Crystal, Case, Theory, Remark, Electric quadrupole coupling constant C_Q of the O-17 nucleus [MHz]
amorphous InGaZnO4, "O atom (bonded to 2 Ga and 1 Zn; 2.68 Å from the defect) at interstitial H (charge -1; as H on metal; nearest metals Ga at 1.9 Å, In at 1.9 Å, Ga at 3.2 Å, Ga at 3.2 Å and Ga at 3.4 Å)", LAK on r²SCAN geometries, such values missed their lab check; a learned potential made the glass; usually not the lowest form at this charge; includes a lasting rearrangement of the glass, 3.87